Computed values

Q: What does HSE06 on r²SCAN geometries give for a Ga atom (neighbours O at 1.79, 1.85 and 1.90 Å; nearest metal Ga at 3.00 Å; 1.89 Å from the defect) with the most spin in its sphere at an O vacancy (charge +1; the missing O was bonded to 1 In, 1 Ga and 2 Zn; nearest metals Ga at 1.9 Å, Zn at 2.2 Å, Zn at 2.3 Å, In at 2.4 Å and Zn at 3.3 Å) in amorphous form of InGaZnO₄ (remark: not checked against measurements; a learned potential made the glass; it may ionize in a larger cell; this method's Ga and In couplings were 30 to 70% too small in two measured radicals; the isotropic part lacks core polarization; this form is never the stable one in HSE06)?
A: The isotropic ⁶⁹Ga hyperfine coupling is 1665 MHz, the principal ⁶⁹Ga hyperfine value (smallest in size) is 1596 MHz, the principal ⁶⁹Ga hyperfine value (middle in size) is 1599 MHz and the principal ⁶⁹Ga hyperfine value (largest in size) is 1801 MHz.